First-principles data

Fe5Si (P-3m1), (10-10) surface, ending in 2 Fe over FeSi by r²SCAN → change in distance of the outermost Fe atoms from the slab midplane on relaxation -0.09 Å
potassium lithium lead oxide KLi3PbO4 (P-1, no. 2), (120) face, Li termination above Li, Li and 3 O, from the bulk band edges by HSE06 → CBM depth below vacuum 2.88 eV
IGZO (InGaZnO4) (P2/m, no. 10), tungsten-for-indium substitution (W_In), an ordered alloy by PBE0 (remark: W_In(+3) may not be converged) → E(+3/+2) - E_VBM 2.41 eV
calcium thiogallate (CaGa2S4) (Fddd, no. 70), magnesium-for-gallium substitution (Mg_Ga), site 32h at 0.09 0.3 0.25 by r2SCAN with HSE06 band edges (remark: further charges may be stable) → 300 K emission peak width (FWHM) for capture of a CBM electron by the 0 charge state 0.45 eV
aluminum oxyhydroxide (AlO(OH)) (Cmc21, no. 36) by r2SCAN+rVV10 → bulk layer spacing d 5.99 Å, shortest distance between atoms in adjacent layers 1.65 Å
GeAsSe (C2/m), F on Se's site, in the growth that favours it most by r2SCAN+rVV10 with HSE06 band edges → midgap formation energy 1.00 eV
Ba2UO2(PO4)2 (P-1), (01-1) surface, ending in O over 2 O, from the bulk band edges by r²SCAN → IP 6.88 eV
indium sulfide (In2S3) (R-3c, no. 167), manganese-for-indium substitution (Mn_In) by HSE06 → E(+1/0) - E_VBM 0.45 eV, E_CBM - E(+1/0) 0.94 eV, E(0/-1) - E_VBM 0.69 eV, E_CBM - E(0/-1) 0.71 eV
Sr6ScAl(BO3)6 (R-3), Mg on Sc's site by r2SCAN with HSE06 band edges (remark: further charges may be stable) → number of unpaired electrons in the 0 charge state 1, number of unpaired electrons in the -1 charge state 0.00
barium yttrium oxide Ba2Y2O5 (C2/m, no. 12), potassium-for-barium substitution (K_Ba) by r2SCAN with HSE06 band edges → number of unpaired electrons in the +1 charge state 0.00, number of unpaired electrons in the 0 charge state 1, number of unpaired electrons in the -1 charge state 0.00
(100) WSb2O6 surface (P-1, no. 2), Sb termination above O and O by r²SCAN → change in distance of the outermost Sb atoms from the slab midplane on relaxation -0.45 Å
SnP2Se6 (R3, no. 146) by r2SCAN+rVV10 → calculated single-layer band gap 1.13 eV, calculated lowest single-layer direct bandgap 1.22 eV, calculated monolayer band gap with spin-orbit coupling 1.12 eV
gallium aluminum oxide GaAlO3 (Pna21, no. 33), vacant gallium site (Va_Ga), site 4a at 0.18 0.84 0.19 by r2SCAN with HSE06 band edges → zero-phonon transition energy for electron capture by the q = -2 defect 2.15 eV, reorganization energy for electron capture by the q = -2 defect 1.42 eV, average phonon energy ⟨ħω⟩ for electron trapping at a defect of charge -2 68 meV, lower bound on the Huang–Rhys factor S for electron capture in charge state -2 20.8, classical energy barrier to non-radiative electron capture by the defect in charge state -2 0.09 eV
niobium dioxide (NbO2) (C2/m, no. 12) by r²SCAN → E_f -2.75 eV per atom [observed: NbO2 (I41/a): formation enthalpy = -796.2 kJ/mol (298 K)]
Cu2InGaTe4 (I-4), (101) surface, ending in Te over In and, on the other side, ending in Cu over Te by r2SCAN+rVV10 → average surface formation energy 0.55 J/m^2, average of the principal surface stresses (mean of both faces, tension positive) 0.2 N/m
Zn3Mg2SeS4 (I-4m2, no. 119), magnesium antisite on the zinc site (Mg_Zn), site 4e at 0 0 0.41, in the growth that favours it most by r2SCAN with HSE06 band edges → formation energy at the VBM for charge state +2 0.81 eV, formation energy at the VBM for charge state 0 0.02 eV
(10-10) Cu2La2GeSi surface (P-6m2, no. 187), a half-occupied layer of La termination above CuSi by r²SCAN → work function φ 1.80 eV
titanium chromium germanide Ti4Cr2Ge5 (Ibam, no. 72), Cr and Ti on each other's sites, charge: 0 by r²SCAN → site-exchange energy for two neighboring atoms 0.20 eV
ZrSi2 (Cmcm), Si migration by the vacancy mechanism, path: the easiest by r2SCAN on a learned potential's paths → migration energy 0.33 eV
gallium tin sulfide Ga4SnS7 (Pc, no. 7), vacant tin site (Va_Sn) by r2SCAN with HSE06 band edges (remark: further charges may be stable) → 300 K emission peak width (FWHM) for capture of a CBM electron by the -1 charge state 0.41 eV
lutetium tungsten oxide Lu2WO6 (P2/c, no. 13), interstitial lutetium (Lu_i) by DD-RSH-CAM (remark: further charges may be stable) → E(+3/+2) - E_VBM 3.88 eV, E_CBM - E(+3/+2) 1.96 eV, E(+2/+1) - E_VBM 5.12 eV, E_CBM - E(+2/+1) 0.72 eV
Ba2CaTe3 (P-3m1), F on Te's site, site 2d at 1/3 2/3 0.86, in the growth that favours it most by r2SCAN+rVV10 with HSE06 band edges → formation energy at the VBM for charge state +1 -0.66 eV, formation energy at the VBM for charge state 0 1.48 eV
(0001) intermetallic Sc4IrCu2Al surface (R-3m, no. 166), Sc termination above Ir by r²SCAN → work function φ 2.94 eV
Mg2ZnN2 (I4/mmm), Al on Zn's site by HSE06 → E(+1/0) - E_VBM 0.87 eV, E_CBM - E(+1/0) 0.46 eV